Calculated properties

copper (Cu) (No. 225), cleavage fracture on a (111) plane decorated with Li_Cu substitutional defects, Li coverage 4.52 atoms nm⁻² or 1 per 4 primitive 1×1 cells, no net cell charge, cleavage through a 2.06 Å interlayer gap, Li on the relaxed free surface after separation | r²SCAN | electron work function (of the face with Li) 3.92 eV
third transition state in the aqueous cleavage of the Si-O bond of Si(OH)3-OTi(OH)3 (a cluster model of a silicate of Ti) by H3PO4, 3 further explicit waters, etchant at 1 mol/L, associative path; at this point: Si-O breaks and H transfer | B3LYP-D4/C-PCM | Si–O_LG distance (LG: leaving group) 2.280 Å | magnitude of the imaginary vibrational frequency 141 cm-1